First-principles data

- La5YO9 (No. 157): PBEsol hole eff. mass (directional harmonic avg.) 2.292 m_0, VRH shear modulus G 43.56 GPa, isotropic Young's modulus in the Voigt–Reuss–Hill (VRH) scheme 117.2 GPa, elastic stiffness c11 217.4 GPa, elastic stiffness c12 132.3 GPa